the reactant complex (RC) for the abstraction Zn(C2H5)2(g) + Cl(g) → Zn(C2H4)(C2H5)(g) + HCl(g) (2S+1 = 2) was studied in r2SCAN-D4//ωB97X-D3(BJ) (remark: not checked against measurements), where its enthalpy relative to the separated reactants at 298 K equals -232.3 kJ mol⁻¹.
Within HSE06-D3(BJ)//r2SCAN+rVV10, the etch step F2(g) → F (on a further Si and a further Si) + F (on the site's own Si), with the surface's Si-Si parted (the first reaction of F2 near the Si-Si dimer bond of (*Si)2(*SiF)SiF; biaxially strained by +2%) on (2×1)-reconstructed Si(100) surface with each dimer atom capped by a single F (1.23 nm² supercell) (remark: its k-points omit Γ, so the gap may be too wide) is found to have a calculated Eg of the thin slab before reaction, surface states included of 1.84 eV, a slab HOMO energy vs. vacuum before the reaction step of -7.25 eV, a vacuum-referenced lowest unoccupied eigenvalue of the slab prior to the step of -5.41 eV and a calculated HOMO–LUMO gap of the thin slab with the reaction products adsorbed, including surface states of 1.46 eV.
a 2-atom Sn cluster on bare tetragonal W2N(001), of the β-Mo2N type (lowest form found, unreacted with the surface) was studied in RPBE (remark: the same calculation in r2SCAN+rVV10 missed its lab check; the surface is metastable, as it has a lower form), where its cluster binding energy per atom vs. separated adatoms on the surface (positive = bound) equals -0.45 eV, its E_(N−1) + E1 − EN (adsorbed clusters and isolated adatom) equals -0.90 eV and its average binding energy per atom of the supported cluster, free-atom reference (positive = bound) equals 3.47 eV.
Within r2SCAN+rVV10, the etch step (*O)SiF3 + H2O(g) → *OH + SiF3(OH)(g) (H2O breaking the last Si-O back bond; once the site has reacted with 1 HF) on α-quartz SiO2(0001) with a geminal silanol density of 9.7 × 10^14 OH/cm² (surface unit cell of 1.44 nm²) (remark: not checked against measurements) is found to have an adsorption energy before reaction (negative if bound) of -0.51 eV, an overall reaction energy, separated reactants to separated products of 0.20 eV, a reaction energy ΔE = E(separated products) − E(separated reactants), best site found of 0.15 eV, a reaction energy from the separated reactants to the adsorbed products, before desorption of -0.38 eV and an energy change on desorption of the gaseous product of 0.58 eV.
Within r2SCAN+rVV10, Mg/Mg(0001), single adatom (remark: this method missed its lab check on barriers) is found to have a lowest-barrier direction's hop activation energy of 0.021 eV.
A substitutional Zn impurity at the Ga site in hexagonal gallium(III) nitride (minimum-energy configuration at every charge state) was studied in DD-r2SCAN (remark: not checked against measurements), where its relaxation volume (charge state -1, electron reservoir at the VBM) equals 1.9 Å³, its relaxation volume at charge -1, Fermi level at the bottom of the conduction band equals -4.1 Å³, its dE_f/dε_∥ ((001) biaxial strain, tension positive, charge state -1, EF = E_VBM) equals -11 meV/% and its strain derivative of the defect formation energy under uniaxial tension along [100], charge state -1, Fermi level at the VBM equals -4 meV/%.
Within r2SCAN meta-GGA, interstitial N at the coincidence interface of B20 CoSi(001) with TiN(001) (lowest-energy interstitial site, 1 solute per 0.77 nm², 4:9 surface-cell coincidence, twist 0°, TiN strain -2.4% and -2.4%) (remark: not checked against measurements; an idealized interface, with no sites tried inside the TiN; the host has moments that may be an artifact; the interface was relaxed in a higher electronic state) is found to have a segregation energy from the CoSi lattice interior, interstitial reference site (negative = stable segregation) of -3.18 eV.
Within harmonic transition-state theory on r2SCAN+rVV10//rev-vdW-DF2, the reaction Cu(hfac)2* → Cu(CF3C(O)CC(CF3)O)(hfac)* + H* on Al-terminated θ-CuAl2(001) precovered with 2.7 CH3 per nm² (1.83 nm² cell, hfac: hexafluoroacetylacetonate) (remark: the same calculation in rev-vdW-DF2 missed its lab check on clean surfaces' barriers; the surface itself rearranges; it may split as it lands; the barrier may be too high, as the path starts above the reactants' lowest state; may be too fast, as any rise to the separated fragments isn't counted) is found to have a log10 of the forward rate coefficient in s⁻¹ at 200 °C of -17.8, a log10 of the forward rate coefficient in s⁻¹ at 300 °C of -12.4 and a log10 of the forward rate coefficient in s⁻¹ at 400 °C of -8.5.
The reaction HfCp(NMe2)3 → Hf(C5H5)(NMe2)2* + NMe2* (HfCp(NMe2)3 = (cyclopentadienyl)tris(dimethylamido)hafnium) at a full inhibitor layer of bis(dimethylamino)dimethylsilane (bound by SiMe2(NMe2)2 → SiC6H17N2* + ½ H2; 1.9 per nm²) on Ru (0001), bare (1.57 nm² supercell, gas pressure 10 Pa) was studied in transition-state theory on optB88-vdW//r2SCAN+rVV10 (remark: not checked against measurements; an unconfirmed saddle; the inhibitors move aside, over an unknown barrier; with estimated vibrations), where its lg(k/s⁻¹) for the reaction starting from the adsorbed state, 250 °C equals -19.5.
Within r2SCAN meta-GGA, an O atom (bonded to 1 Ga and 3 Zn; 3.77 Å from the defect) at interstitial H (charge -1; as a hydroxyl; nearest metals Ga at 2.4 Å, Zn at 2.6 Å, Zn at 2.8 Å, In at 2.9 Å and Ga at 3.0 Å) in amorphous multicomponent oxide with In, Ga and Zn cations in a mole ratio of 4:2:3 (remark: such values missed their lab check; a learned potential made the glass; metals trap two of the electrons, and in HSE06 such forms are almost never as stable as charge +1; the sign means little, as η is near 1) is found to have a ¹⁷O NMR quadrupolar coupling parameter C_Q of -3.34 MHz and an EFG tensor asymmetry of 0.98.
Within HSE06 on r2SCAN+rVV10 geometries, a free-standing (101) film of 3 cation layers cut from monoclinic (P21/c) HfO2 (bare) (remark: not checked against measurements; the film left that phase as it relaxed, and what it became depends on the search) is found to have a slab energy in excess of the bulk crystal divided by the total area of both surfaces of 1.398 J m⁻², an energy with respect to the bulk monoclinic (P21/c) phase of 1187.3 meV per cation and a vacuum-level difference ΔE_vac between the two sides (absolute value) of 0.00 eV.
The reaction Si-O + H2O → Si-OH + H-O of one molecule with one Si-O bond in amorphous phase of MgSiO3 (scission of a representative 1.62 Å bond, with 4 O around the attacked silicon and 2 Si subtending 122° at the leaving oxygen) was studied in PBE0-D3(BJ) on r2SCAN+rVV10 geometries (remark: not checked against measurements; a learned potential made the glass; other bonds change too; the search is unsure in glasses with a metal), where its pre-reaction complex (PRC) formation energy from the free gas molecule and the empty glass host equals -0.81 eV.
Cu on Rh's site next to a vacancy of Rh in Rh (Fm-3m) (in the lowest form on its migration path) was studied in RPBE (remark: a rival form or path lies close; the same calculation in PBEsol missed its lab check), where its lowest principal value of the force dipole tensor (positive when it dilates the crystal) equals -9.2 eV, its intermediate eigenvalue of the elastic dipole tensor (positive for lattice expansion) equals -8.7 eV and its elastic dipole tensor, max. principal value (> 0 for expansion) equals -8.2 eV.
TiO2 in the rutile structure with Al on 2 of the Ti sites and 1 O site left vacant in 16 formula units (lowest arrangement found, (110) film strained 50% of the way to the lattice of SnO2, space group Cm) was studied in DFT (PBEsol) (remark: not checked against measurements; the rutile cell can't hold a distortion that may lower it; for one orientation of the dopants), where its deformation energy vs. the unstressed lattice equals 96.1 meV per formula unit, its mean in-plane stress (positive for tension) equals 12.0 GPa, its in-plane film strain due to the basal lattice mismatch (positive if tensile) equals 2.06 % and its c-parameter misfit strain imposed on the film plane (+ tensile, − compressive) equals 4.75 %.
decomposition of adsorbed CH3N(CH)CH2 to adsorbed CH3NCH and adsorbed CH2 on Al/Ir-terminated IrAl(110) was studied in RPBE//rev-vdW-DF2 (remark: not checked against measurements), where its reaction energy with each species adsorbed separately equals 0.44 eV.
The reaction PhCOOH → C7H5O2* + H* (by O-H scission, opening one of the surface's Si-N bonds; PhCOOH = benzoic acid) on amorphous Si3N4 with 4.3 NH2 and 4.3 NH per nm² (1.16 nm² cell, gas at 10 Pa) was studied in transition-state theory on ωB97M-V//r2SCAN+rVV10 (remark: r2SCAN+rVV10 missed its lab check on sticking probabilities; its edge-sharing tetrahedra may be unusually reactive; one patch of a glass that a learned potential made; the saddle covers only part of the step; the slab has a lower form; with estimated vibrations), where its Arrhenius activation energy of the surface reaction starting from the adsorbed state at 250 °C equals 0.48 eV, its lg(k/s⁻¹) for the reaction starting from the adsorbed state, 250 °C equals 8.2, its log10(k_rev/s⁻¹) at 250 °C equals 6.0 and its log10 of the forward rate per site in s⁻¹ at 250 °C, ignoring the reverse reaction equals 4.2.
Within r2SCAN meta-GGA, an O atom (bonded to 1 In and 2 Ga; 2.59 Å from the defect) at interstitial H (charge -1; as H on metal; nearest metals Ga at 1.7 Å, Zn at 1.8 Å, Ga at 3.1 Å, In at 3.4 Å and In at 3.5 Å) in low-density amorphous InGaZnO4 (4.75 g/cm³) (remark: such values missed their lab check; a learned potential made the glass; usually not the lowest form at this charge) is found to have a ¹⁷O NMR quadrupolar coupling parameter C_Q of 4.42 MHz and an EFG tensor asymmetry of 0.57.
gaseous HfCpH⁻ (doublet, anion of: (cyclopentadienyl)hydridohafnium) was studied in r2SCAN-D4//ωB97X-D3(BJ), where its change in electronic energy from doublet to quartet equals 0.13 eV.
a pair of neutral Ca and Kr atoms in vacuum (lowest state found, V(r)/(Z_1Z_2e²/4πε_0r)) was studied in scalar-relativistic r2SCAN (remark: not checked against measurements), where its screening function at an interatomic distance of 2 Å equals 0.000881, its screening function at an interatomic distance of 2.2 Å equals 0.000495, its screening function at an interatomic distance of 2.4 Å equals 0.000287, its screening function at an interatomic distance of 2.6 Å equals 0.000177, its screening function at an interatomic distance of 2.8 Å equals 0.000118 and its screening function at an interatomic distance of 3 Å equals 8.49e-05.
Within r2SCAN on r2SCAN+rVV10 geometries, anatase TiO2 (112) (bulk I41/amd, free-standing slab, 6 cation layers) (HF adsorbed on both faces, 3 per 29 Å² on each) (remark: not checked against measurements; some molecules are loosely bound and turn easily; sensitive to the arrangement of H) is found to have a vacuum-level difference ΔE_vac between the two sides (absolute value) of 0.01 eV.
Within B2GP-PLYP-D3(BJ)//ωB97X-D3(BJ), gaseous Si(SiH3)⁻ (triplet, anion of: (silyl)silicon) (remark: the singlet is spin-contaminated, so the true gap is probably about twice this) is found to have a ΔE(triplet → singlet) excluding zero-point energy of 0.23 eV.
The reaction C4H12NOSi* + H2O → C4H13NOSi + OH* at a full inhibitor layer of bis(dimethylamino)dimethylsilane (bound by SiMe2(NMe2)2 + H* → SiC4H12N* + C2H7N; 1.4 per nm²) on Cu2O(100) with 5.6 bridging OH per nm² (a model of copper's native oxide) (1.43 nm² cell, gas at 10 Pa) was studied in transition-state theory on HSE06-D3(BJ)//r2SCAN+rVV10 (remark: r2SCAN+rVV10 missed its lab check on layers' densities and losses; the saddle may be that of another motion), where its Arrhenius activation energy of the surface reaction starting from the adsorbed state at 250 °C equals 1.85 eV, its lg(k/s⁻¹) for the reaction starting from the adsorbed state, 250 °C equals -4.5, its log10(k_rev/s⁻¹) at 250 °C equals 12.4 and its log10 of the reaction probability per impingement at T = 250 °C equals -16.4.
An In atom (bonded to 5 O; to 6 O without the defect; 3.92 Å from the defect) at interstitial H (charge -1; as H on metal; nearest metals Ga at 1.6 Å, Zn at 2.1 Å, Zn at 3.0 Å, In at 3.2 Å and Zn at 3.3 Å) in amorphous multicomponent oxide with In, Ga and Zn cations in a mole ratio of 1:1:2 was studied in HSE06 on r2SCAN geometries (remark: such values missed their lab check, which had only other elements; a learned potential made the glass; usually not the lowest form at this charge; includes a lasting rearrangement of the glass), where its QCC C_Q for In-115 equals 328 MHz.
the reaction 8 Al3Sc(s) + Sc(MeCp)3(g) → 6 Al4C3(s) + 9 ScH2(s) + 3/2 H2(g) was studied in RPBE//rev-vdW-DF2 (remark: this method missed its lab check, putting depositions too far uphill), where its ΔEel for the reaction equals -1.08 eV, its ΔrG at 200 °C, pi = 1 bar for every gas equals -1.73 eV, its ΔrG at 300 °C, pi = 1 bar for every gas equals -1.36 eV and its ΔrG at 400 °C, pi = 1 bar for every gas equals -1.01 eV.
Within r2SCAN + Landauer transport, the body-centred cubic W(110) / O / body-centred cubic W(110) stack with O at 28.2 × 10¹⁴ cm⁻² (stacking from bottom to top, close-packed rows parallel) (remark: this method missed its lab check on sharp joins of pure metals; an idealized interface; a lower structure may exist) is found to have a RA product of 112 fΩ m², a mean electron reflectance of 98.9 % and a ballistic Landauer conductance per unit area of 0.008830 ×10¹⁵ S/m².
Within DFT (PBEsol), Al on Mo's site in a stack of monoclinic HfO2(010) between Mo(110) electrodes with 5.6 more O per nm² (electrode plane in contact with the oxide, interface 1, first shell of 9 Mo + 2 O, defect coverage 9.4×10¹³ cm⁻²) (remark: one site in one model; only its sign was checked against measurements) is found to have a change in electron barrier height, ΔΦB,n (positive = higher EWF) of -0.02 eV.
Within r2SCAN+rVV10, a free-standing (110) slab of tetragonal (P42/nmc) Hf0.5Zr0.5O2 with 6 cation layers (indexing cell 3.6 × 3.6 × 5.2 Å, alternate-plane Hf/Zr order, adsorbate per face: 1 O as peroxide per 26 Å²) (remark: not checked against measurements; it may have no barrier to the lower form; only metastable; the k-mesh can miss a band edge) is found to have an electron affinity χ referenced to the bulk CBM on the side with the higher vacuum level of 3.19 eV and an electron affinity from the bulk CBM at the surface with the lower vacuum level of 3.11 eV.
Within ωB97M-V//ωB97X-D3(BJ), gaseous Ir(thd) (name: (2,2,6,6-tetramethyl-3,5-heptanedionato)iridium) (remark: not checked against measurements; a ground state's spin is unsure; spin-contaminated; lacks the spin-orbit correction) is found to have a VDE of the anion of 1.00 eV.
the aqueous equilibrium [CrCl(H2O)5]²⁺ + Cl⁻ ⇌ [CrCl2(H2O)4]⁺ + H2O was studied in ωB97M-V/SMD//B3LYP-D4 with 12 explicit outer waters (remark: this method missed its lab check; the method's mean absolute error on like measurements is 1.8 log units), where its log K for binding at 25 °C equals -0.7 and its standard molar Gibbs energy of reaction at 25 °C equals 3.9 kJ mol⁻¹.
the elementary step SiH3N(CH3)2* + * → SiH2N(CH3)2* + H* on NbSi2(10-12) with Si termination was studied in harmonic transition-state theory on RPBE//rev-vdW-DF2 (remark: it probably has a faster way to split), where its log10 of the forward rate coefficient in s⁻¹ at 200 °C equals 12.8, its log10 of the forward rate coefficient in s⁻¹ at 300 °C equals 12.9, its log10 of the forward rate coefficient in s⁻¹ at 400 °C equals 13.0, its log₁₀(k_−1/s⁻¹), reverse step, per site with θ = 1 for each reacting adsorbate, T = 300 °C equals 8.2 and its log10 of the fraction of gas-phase collisions with the surface that lead to reaction at 300 °C equals -1.6.
Within transition-state theory on rev-vdW-DF2//r2SCAN+rVV10, MoO2Cl2 adsorbed on a full inhibitor layer of HCOOH (bound by HCOOH → CHO2* + ½ H2; 5.6 per nm²), less one molecule per cell, on bare TiN(100) (1.78 nm² cell, gas at 10 Pa) (remark: not checked against measurements; with estimated vibrations) is found to have a log₁₀ of the equilibrium fractional surface coverage of the undissociated molecule at 400 °C, reactions excluded of -3.6.
Within r2SCAN+rVV10, rutile TiO2 with 2 Al for Ti and 1 O vacancy in 8 formula units (lowest arrangement found, (110) film at -1% biaxial strain, space group Cm, the ideal rutile cell's axes a ≤ b) (remark: not checked against measurements) is found to have a lattice parameter a of 4.528 Å, a unit-cell dimension b of 4.528 Å, a cell parameter along the c axis of 2.924 Å, a V per formula unit of 29.95 Å³ and a largest cell-angle deviation Δθ_max from 90° of 2.7 °.